According to HSE06 on r²SCAN geometries, an O atom (bonded to 2 In and 1 Ga at 1.84 to 2.09 Å) in In-Ga-O in the amorphous phase (In:Ga at. ratio 1:2) (defect-free quenched configuration #8) (remark: such values missed their lab check; a learned potential made the glass) has a ¹⁷O NMR quadrupolar coupling parameter C_Q of -4.86 MHz. At the LAK on r²SCAN geometries level, bulk ZnTe (F-43m) in which 3.12% of the tellurium sites are occupied by arsenic (impurity density 5.6×10²⁰ cm⁻³) (neutral dopant repeated periodically, cell clamped at the dopant-free r2SCAN+rVV10 lattice, SO coupling ignored) (remark: not checked against measurements) shows a doped-to-undoped band velocity ratio at the Fermi surface, corrected for supercell band folding of 0.98, an unfolded-band spectral weight at kF of 94 %, a site-projected band weight on As (Fermi surface) of 4.9 % and a projected weight of the undoped band on the atom to be replaced, at the Fermi surface of 2.6 %.